Computed values

CaCl2SSr (No. 10) / r²SCAN+D4 / direction-averaged optical dielectric constant 3.152 / long-wavelength refractive index n∞ averaged over polarisation directions 1.775
Hg2MgSSe2 (No. 36) / PET-OMAD-S (machine-learned potential) (remark: without LO-TO splitting) / top zone-centre optical mode 344 cm^-1